Computed values

Formula	System	Method	Remark	Result
bare (110) face of tungsten	reaction [C6H5N]H* + Hf(OiPr)4 → [C6H5N]Hf(OiPr)3* + iPrOH (Hf(OiPr)4 = tetraisopropoxohafnium) at a full inhibitor layer of aniline (bound by aniline → C6H6N* + ½ H2; 2.7 per nm²), cell footprint 1.48 nm²	r2SCAN+rVV10	an unconfirmed saddle	reacting H-O distance at the transition state 1.18 Å; reacting Hf-N distance at the transition state 2.24 Å; reacting N-H distance at the transition state 1.38 Å; reacting Hf-O distance at the transition state 2.20 Å
2×1 reconstruction of the Si0.5Ge0.5 (100) surface terminated with one hydrogen per dimerized atom	reaction Ge-H* + GeCl4 → Ge-Cl* + GeHCl3, 1.22 nm² supercell, gas pressure 10 Pa	transition-state theory on r2SCAN+rVV10	this method missed its lab check on sticking probabilities; a lower path may exist; one random arrangement of the alloy	log10 of the net rate per site in s⁻¹, ignoring competing reactions (150 °C) -10.0; log10 of the net rate per site in s⁻¹, ignoring competing reactions (250 °C) -8.0; log10 of the net rate per site in s⁻¹, ignoring competing reactions (350 °C) -6.6; log10 of the net rate per site in s⁻¹, ignoring competing reactions (450 °C) -5.6
amorphous HfO2 surface bearing 6.7 OH groups per nm²	reaction [C4H9S]* + ZnEt2 → Et* + [C4H9S]ZnEt (ZnEt2 = diethylzinc) at a full inhibitor layer of butanethiol (bound by BuSH + OH* → C4H9S* + H2O; 3.3 per nm²), less one molecule per cell,, 1.19 nm² supercell, gas pressure 10 Pa	transition-state theory on ωB97M-V//r2SCAN+rVV10	not checked against measurements; one patch of a glass that a learned potential made; the product can fall back, so it assumes a further step that takes 1 s; with estimated vibrations	log10 of the net rate per site in s⁻¹, ignoring competing reactions (150 °C) -15.1; log10 of the net rate per site in s⁻¹, ignoring competing reactions (250 °C) -13.4; log10 of the net rate per site in s⁻¹, ignoring competing reactions (350 °C) -10.5
clean (100) surface of TiN	tricarbonyl(trimethylenemethane)ruthenium adsorbed on a full inhibitor layer of benzaldehyde (bound by benzaldehyde → benzaldehyde*; 2.2 per nm²), less one molecule per cell,, 1.78 nm² supercell, gas pressure 10 Pa	transition-state theory on r2SCAN+rVV10	not checked against measurements; with estimated vibrations	log10 of the equilibrium fractional coverage by the intact molecule, ignoring reactions (250 °C) -5.1
amorphous WO3 with 4.1 OH per nm² (a model of tungsten's native oxide), carrying the product of O-H* + Ru(dmbd)(CO)3 → O-Ru(CO)3(dmbd·H)*	reaction Ru(CO)3(dmbd·H)* + H2 → Ru(CO)2(dmbd·H)(H2)* + CO, 1.46 nm² supercell, gas pressure 10 Pa	transition-state theory on HSE06-D3(BJ)//r2SCAN+rVV10	not checked against measurements; one patch of a glass that a learned potential made; the ligand could probably leave far faster unaided; the saddle may be that of another motion; with estimated vibrations	log10 of the net rate per site in s⁻¹, ignoring competing reactions (150 °C) -9.0; log10 of the net rate per site in s⁻¹, ignoring competing reactions (250 °C) -6.1; log10 of the net rate per site in s⁻¹, ignoring competing reactions (350 °C) -4.1; log10 of the net rate per site in s⁻¹, ignoring competing reactions (450 °C) -2.6
dried amorphous SiO2, with strained, exposed Si and 1.4 free OH per nm²	bis(ethylbenzene)molybdenum adsorbed, 1.45 nm² cell, gas at 10 Pa	transition-state theory on optB88-vdW//r2SCAN+rVV10	not checked against measurements; one patch of a glass that a learned potential made; the slab has a lower form	log10 of the equilibrium fractional coverage by the intact molecule, ignoring reactions (250 °C) -3.3
hydroxylated monoclinic ZrO2(-111), with 4.5 bridging OH per nm², carrying the product of O-H* + Ru(PhEt)(Et-chd) → O-Ru(PhEt)(Et-chd·H)*	reaction Ru(PhEt)(Et-chd·H)* + H2 → RuH(PhEt)* + Et-chd·H2, cell footprint 1.33 nm²	HSE06-D3(BJ)//r2SCAN+rVV10	not checked against measurements; a lower path may exist; its electronic state is in doubt; the saddle may be that of another motion	activation barrier (from the adsorbed state) 1.45 eV; transition-state energy (relative to the separated reactants) 1.22 eV
amorphous MoO3 with 4.1 OH per nm² (a model of molybdenum's native oxide), carrying the product of O-H* + Ru(EtCp)(dmpd) → O-Ru(EtCp)* + Hdmpd	H2 adsorbed, cell footprint 1.46 nm²	transition-state theory on r2SCAN+rVV10	not checked against measurements; one patch of a glass that a learned potential made; the precursor's own reaction is doubtful	log10 of the prefactor of molecular desorption in s⁻¹ (250 °C) 12.5; log10 of the rate constant of molecular desorption in s⁻¹ (150 °C) 12.6; log10 of the rate constant of molecular desorption in s⁻¹ (250 °C) 12.6; log10 of the rate constant of molecular desorption in s⁻¹ (350 °C) 12.5; log10 of the rate constant of molecular desorption in s⁻¹ (450 °C) 12.5
bare (0001) face of ruthenium	bis(cyclopentadienyl)nickel adsorbed on a full inhibitor layer of aniline (bound by aniline → C6H6N* + ½ H2; 1.9 per nm²), less one molecule per cell,, 1.57 nm² supercell, gas pressure 10 Pa	transition-state theory on r2SCAN+rVV10	not checked against measurements; with estimated vibrations	log10 of the equilibrium fractional coverage by the intact molecule, ignoring reactions (250 °C) 0.0
SiC (4H polytype, (0001) surface, one OH bound to each top Si)	tetrakis(tert-butoxo)hafnium adsorbed, 1.80 nm² supercell, gas pressure 10 Pa	transition-state theory on ωB97M-V//r2SCAN+rVV10	not checked against measurements; on the hexagonally stacked one of this polytype's two terraces	log10 of the equilibrium fractional coverage by the intact molecule, ignoring reactions (250 °C) -7.0
bare (110) face of molybdenum	reaction [C7H5O2]* + MoCl5 → Cl* + [C7H5O2]MoCl4* at a full inhibitor layer of benzoic acid (bound by PhCOOH → C7H5O2* + ½ H2; 2.0 per nm²), 1.54 nm² supercell, gas pressure 10 Pa	transition-state theory on rev-vdW-DF2//r2SCAN+rVV10	not checked against measurements; a higher saddle may lie on the way; no saddle was found; the product can fall back, so it assumes a further step that takes 1 s; the products lie above the transition state; with estimated vibrations	log10 of the net rate per site in s⁻¹, ignoring competing reactions (250 °C) -3.8; log10 of the net rate per site in s⁻¹, ignoring competing reactions (400 °C) -3.5; log10 of the net rate per site in s⁻¹, ignoring competing reactions (550 °C) -5.3
hydroxylated wurtzite ZnO(0001) (5.6 bridging OH/nm²)	MoO2Cl2 adsorbed on a full inhibitor layer of (dimethylamino)trimethylsilane (bound by SiMe3(NMe2) + H* → SiC3H9* + C2H7N; 2.8 per nm²), cell footprint 1.44 nm²	optB88-vdW//r2SCAN+rVV10	not checked against measurements; the polar slab has an unscreened field	molecular adsorption energy (negative if bound) -0.36 eV
Cu2O(100) with 5.6 bridging OH per nm² (a model of copper's native oxide), carrying the product of Ru(cymene)(chd) → C16H21Ru* + H* (by C-H scission, and then H2O leaves to the gas, taking the surface's OH with it)	reaction Ru(cymene)(C6H7)* + H2 → Ru(C6H7)(H2)* + cymene (with the co-reactant's H-H bond parted), 1.43 nm² cell	r2SCAN+rVV10	not checked against measurements; the precursor's own reaction is doubtful	reaction energy (from the separated reactants to the separated products) 1.63 eV
bare tetragonal W2N(001), of the β-Mo2N type	reaction HfCl4 → HfCl3* + Cl* at a full inhibitor layer of (dimethylamino)trimethylsilane (bound by SiMe3(NMe2) → SiC5H14N* + ½ H2; 2.0 per nm²), less one molecule per cell,, 1.46 nm² cell, gas at 10 Pa	transition-state theory on r2SCAN+rVV10	not checked against measurements; its electronic state is in doubt; the slab has a lower form; with estimated vibrations	Arrhenius activation energy of the reaction from the adsorbed state (250 °C) 0.38 eV; log10 of the prefactor of the reaction from the adsorbed state in s⁻¹ (250 °C) 13.1; log10 of the rate constant of the reaction from the adsorbed state in s⁻¹ (250 °C) 9.5; log10 of the reverse rate constant in s⁻¹ (250 °C) 11.7; log10 of the forward rate per site in s⁻¹, ignoring the reverse reaction (250 °C) 4.1
clean Ru(0001) against amorphous Si3N4 bearing 4.3 F/nm² and 4.3 NH/nm²	initial uptake of bis(cyclopentadienyl)ruthenium with no inhibitor, precursor partial pressure 10 Pa	transition-state theory on rev-vdW-DF2//r2SCAN+rVV10 (no better than guessing on published processes)	this method missed its lab check on sticking probabilities; first steps on ideal surfaces, not a film's selectivity; one patch of a glass that a learned potential made; the limits are for a further step that takes 1 s or no time; the slab has a lower form; this approach missed its lab check on selectivity; uptake on Ru(0001) may be too high; uptake on fluorinated Si3N4 may be too high	lower limit of log10 of the uptake rate on Ru(0001) over that on fluorinated Si3N4 (150 °C) 25.2; upper limit of log10 of the uptake rate on Ru(0001) over that on fluorinated Si3N4 (150 °C) 27.5
amorphous Al2O3 surface bearing 7.2 OH groups per nm²	reaction O-H* + InMe3 → O-InMe2* + CH4 (InMe3 = trimethylindium) at a full inhibitor layer of (dimethylamino)trimethylsilane (bound by SiMe3(NMe2) + H* → SiC3H9* + C2H7N; 2.7 per nm²), less one molecule per cell,, cell footprint 1.11 nm²	r2SCAN+rVV10	one patch of a glass that a learned potential made; the slab has a lower form	Bader charge of the reacting H atom at the transition state 0.47 e; Bader charge of the reacting In atom at the transition state 1.40 e; Bader charge of the reacting C atom at the transition state -0.49 e